Calculated properties

monoclinic In₄AlGaP₂As₄ (Cm), +1.5% biaxial strain in the (001) plane, other dimensions held / PBEsol (remark: without LO-TO splitting) / top zone-centre optical mode: 335 cm^-1
orthorhombic Rb₄Li₂BiSb (Amm2) / r2SCAN / average volume per atom: 40.6 Å³ per atom
monoclinic Si₂SO₃ (C2) / r2SCAN / S–neighbour distance averaged over the 2 closest atoms: 2.110 Å / O–neighbour distance averaged over the 2 closest atoms: 1.621 Å
MgV2O6 (C2/m), -3.6% uniaxial strain along [100] / evGW0@r2SCAN (remark: doubtful: a label or description may not fit the structure that was computed) / theoretical smallest valence-to-conduction band gap at the same k-point: 5.499 eV